First-principles data

r2SCAN's bands fitted to HSE06's (with spin-orbit coupling) gives InSbS3 (Pnma) a SOC-included HSE06 gap of the input bands of 2.00 eV.